Compound & Symmetry & System & Method & Result \\
\hline
WRu2Zn & Fm-3m & (110) surface plane, thickness t = 4.3 Å & PBEsol+DMFT & maximum PM-phase persistent d-shell moment 0.136 Bohr magnetons; maximum instantaneous local moment of a d shell 1.513 Bohr magnetons; mass enhancement m*/m 1.169 \\
A15 Cr3Rh & Pm-3n & Ca substituting for Cr, 1 in 24 & PBEsol+DMFT & maximum PM-phase persistent d-shell moment 2.172 Bohr magnetons; maximum instantaneous local moment of a d shell 2.917 Bohr magnetons \\
orthorhombic ruthenium diboride & - & - & PBEsol+DMFT & maximum PM-phase persistent d-shell moment 0.047 Bohr magnetons; maximum instantaneous local moment of a d shell 1.503 Bohr magnetons; mass enhancement m*/m 1.072 \\
MnFeCoPd & P4mm & (110) surface plane, thickness t = 3.8 Å & PBEsol+DMFT & maximum PM-phase persistent d-shell moment 3.937 Bohr magnetons; maximum instantaneous local moment of a d shell 4.023 Bohr magnetons \\
2H-NbSe2 & P63/mmc & Ti substituting for Nb, 1 in 8 & PBEsol+DMFT & maximum PM-phase persistent d-shell moment 0.299 Bohr magnetons; maximum instantaneous local moment of a d shell 1.714 Bohr magnetons \\
Ti3VO8 & Immm & - & PBEsol+DMFT & maximum PM-phase persistent d-shell moment 0.971 Bohr magnetons; maximum instantaneous local moment of a d shell 1.541 Bohr magnetons \\
Hf2Ru6C & Fm-3m & - & PBEsol+DMFT & maximum PM-phase persistent d-shell moment 0.096 Bohr magnetons; maximum instantaneous local moment of a d shell 1.521 Bohr magnetons; mass enhancement m*/m 1.153 \\
CoCu3Al4 & P4/mmm & - & PBEsol+DMFT & maximum PM-phase persistent d-shell moment 0.244 Bohr magnetons; maximum instantaneous local moment of a d shell 1.304 Bohr magnetons; mass enhancement m*/m 1.290 \\
CoPd3 & P6_3/mmc & - & PBEsol+DMFT & maximum PM-phase persistent d-shell moment 1.874 Bohr magnetons; maximum instantaneous local moment of a d shell 2.016 Bohr magnetons \\
Nb4VN5 & P-6m2 & C substituting for N (site 2 of 3), 1 in 20 & PBEsol+DMFT & maximum PM-phase persistent d-shell moment 0.124 Bohr magnetons; maximum instantaneous local moment of a d shell 1.690 Bohr magnetons \\
Ni8Cu3 & C2/m & - & PBEsol+DMFT & maximum PM-phase persistent d-shell moment 0.306 Bohr magnetons; maximum instantaneous local moment of a d shell 1.029 Bohr magnetons; mass enhancement m*/m 2.190 \\
A15 Nb3Ir & - & Al on the Ir site, 1/8 substitution & PBEsol+DMFT & maximum PM-phase persistent d-shell moment 0.096 Bohr magnetons; maximum instantaneous local moment of a d shell 1.730 Bohr magnetons \\